Computed values

DFT-LDA gives YTa3N6 (Pnma, No. 62) a calculated density of 10.11 g/cm3 and an energy relative to the most stable decomposition products of 60 meV atom⁻¹.

DFT (r2SCAN) gives GdHfGe (P4/nmm, No. 129) a calculated density of 9.74 g/cm3, an energy relative to the most stable decomposition products of 31 meV atom⁻¹, an atomisation energy per atom of 5.47 eV per atom and a Fermi-level density of states of 0.41 per eV per atom.

DFT (r2SCAN) gives fluorite-type rhodium dihydride a calculated density of 8.60 g/cm3, an energy relative to the most stable decomposition products of 29 meV atom⁻¹, an atomisation energy per atom of 3.37 eV per atom and a Fermi-level density of states of 0.24 per eV per atom.

HSEsol predicts that Cu8Mg4Ge4Te15S (Cm) has a calculated density of 5.45 g/cm3 and an energy relative to the most stable decomposition products of 30 meV atom⁻¹.

r2SCAN+rVV10 predicts that BiSnSe2Br (Pnma, No. 62) has a calculated density of 6.11 g/cm3, an energy relative to the most stable decomposition products of 33 meV atom⁻¹ and an atomisation energy per atom of 3.12 eV per atom.

DFT (r2SCAN) gives La4Bi2Te (I-42d, No. 122) a calculated density of 7.76 g/cm3, an energy relative to the most stable decomposition products of 57 meV atom⁻¹, an atomisation energy per atom of 4.47 eV per atom and a Fermi-level density of states of 1.01 per eV per atom.

DFT (r2SCAN) predicts that spinel Cu2GeO4 has a calculated density of 5.79 g/cm3, an energy relative to the most stable decomposition products of 42 meV atom⁻¹ and an atomisation energy per atom of 4.47 eV per atom.

DFT (r2SCAN) predicts that LiDy4Se5 (I4/m, No. 87) has a calculated density of 7.54 g/cm3, an energy relative to the most stable decomposition products of 1 meV atom⁻¹ and a Fermi-level density of states of 0.30 per eV per atom.

DFT (r2SCAN) predicts that Li2VO3 (C2/m, No. 12) has a calculated density of 3.67 g/cm3, an energy relative to the most stable decomposition products of 46 meV atom⁻¹ and an atomisation energy per atom of 5.24 eV per atom.

DFT (r2SCAN) predicts that C15 CaPt2 (Fd-3m, No. 227) has a calculated density of 12.78 g/cm3, an energy relative to the most stable decomposition products of -99 meV atom⁻¹, an atomisation energy per atom of 5.50 eV per atom and a Fermi-level density of states of 0.68 per eV per atom.

r2SCAN+rVV10 gives CuInSiS4 (I-4, No. 82) a calculated density of 3.72 g/cm3, an energy relative to the most stable decomposition products of -11 meV atom⁻¹ and an atomisation energy per atom of 4.11 eV per atom.

DFT (r2SCAN) gives Mg2Rh3Bi (P-3m1) a calculated density of 9.80 g/cm3, an energy relative to the most stable decomposition products of 25 meV atom⁻¹, an atomisation energy per atom of 4.10 eV per atom and a Fermi-level density of states of 0.39 per eV per atom.

DFT (r2SCAN) gives Ta2Nb3Mo2 (R-3m, No. 166) a calculated density of 11.46 g/cm3, an energy relative to the most stable decomposition products of 11 meV atom⁻¹, an atomisation energy per atom of 6.74 eV per atom and a Fermi-level density of states of 0.94 per eV per atom.

DFT (r2SCAN) gives NaCd (Fd-3m, No. 227) a calculated density of 4.69 g/cm3, an energy relative to the most stable decomposition products of 10 meV atom⁻¹, an atomisation energy per atom of 1.18 eV per atom and a Fermi-level density of states of 0.40 per eV per atom.

r2SCAN+rVV10 gives MgAlCrS4 (Imma) a calculated density of 2.94 g/cm3, an energy relative to the most stable decomposition products of 4 meV atom⁻¹ and an atomisation energy per atom of 4.42 eV per atom.

DFT (r2SCAN) gives SrNd2Al2O7 (I4/mmm, No. 139) a calculated density of 6.42 g/cm3 and an energy relative to the most stable decomposition products of -9 meV atom⁻¹.